First-principles data

(001)-(2×1) surface of Si, clean away from the reaction site, reaction BH2* → BH* + H* (decomposition of an adsorbed fragment; the group's H moves to a surface Si atom that is three or more bonds from its site, and its B atom bonds to a surface Ge atom that is bonded to its site) at the two atoms of one dimer (Ge-BH2 and Ge-H), 2.36 nm² simulation cell by transition-state theory on HSE06-D3(BJ)//r²SCAN+rVV10 (remark: r2SCAN+rVV10 missed its lab check on barriers; a state with two lone dangling bonds may have a lower, spin-polarized form; the surface rearranged as it relaxed) -> decadic logarithm of the kinetic constant for passing over the barrier, k in s⁻¹, at 400 °C 1.6, decadic logarithm of the kinetic constant for passing over the barrier, k in s⁻¹, at 600 °C 4.2, decadic logarithm of the kinetic constant for passing over the barrier, k in s⁻¹, at 800 °C 5.9, decadic logarithm of the kinetic constant for passing over the barrier, k in s⁻¹, at 1000 °C 7.0